Simulation summary

1. rhombohedral Sb2Te2Se (space group R-3m, No. 166): r2SCAN+rVV10 electron affinity (EA) of a single layer 4.24 eV, monolayer thickness t (top to bottom atomic plane) 7.06 Å, strain ε of the layer when freed from the bulk -0.3 %, bulk interlayer spacing 10.17 Å, shortest interlayer contact 3.96 Å
2. orthorhombic NpSeI (space group Pmmn, No. 59): r2SCAN+rVV10 electron affinity (EA) of a single layer 4.00 eV, monolayer thickness t (top to bottom atomic plane) 6.89 Å, bulk interlayer spacing 8.83 Å, shortest interlayer contact 4.17 Å
3. monoclinic RbRe2O2F9 (space group P2/c, No. 13): r2SCAN+rVV10 electron affinity (EA) of a single layer 4.92 eV, monolayer thickness t (top to bottom atomic plane) 7.11 Å, bulk interlayer spacing 6.94 Å, shortest interlayer contact 2.89 Å
4. monoclinic BiInCl6 (space group C2, No. 5): r2SCAN+rVV10 electron affinity (EA) of a single layer 3.73 eV, monolayer thickness t (top to bottom atomic plane) 2.96 Å, bulk interlayer spacing 5.90 Å, shortest interlayer contact 3.59 Å
5. monoclinic ZnMoO4 (space group C2/c, No. 15): r2SCAN+rVV10 electron affinity (EA) of a single layer 4.62 eV, monolayer thickness t (top to bottom atomic plane) 4.44 Å, bulk interlayer spacing 6.16 Å, shortest interlayer contact 2.75 Å
6. monoclinic PtTiS4 (space group P2/m, No. 10): r2SCAN+rVV10 electron affinity (EA) of a single layer 5.46 eV, monolayer thickness t (top to bottom atomic plane) 2.82 Å, bulk interlayer spacing 5.70 Å, shortest interlayer contact 3.52 Å
7. monoclinic TiCl3 (space group C2/m, No. 12): r2SCAN+U+rVV10 electron affinity (EA) of a single layer 4.85 eV, monolayer thickness t (top to bottom atomic plane) 2.83 Å, bulk interlayer spacing 5.87 Å, shortest interlayer contact 3.58 Å
8. monoclinic HfGe2F8 (space group C2/m, No. 12): r2SCAN+rVV10 electron affinity (EA) of a single layer 1.65 eV, monolayer thickness t (top to bottom atomic plane) 2.80 Å, bulk interlayer spacing 4.94 Å, shortest interlayer contact 2.95 Å